Simulation summary

## Ti₃CdB₄ (P-6m2, hexagonal)
r²SCAN results
shear strain corresponding to the ideal shear strength: 4 %
theoretical shear strength of the (001) planes in the a direction: 2.0 GPa

## Fe₃B₂ (P4/mbm, tetragonal)
r²SCAN results
shear strain corresponding to the ideal shear strength: 25 %
theoretical shear strength of the (001) planes in the a direction: 31.1 GPa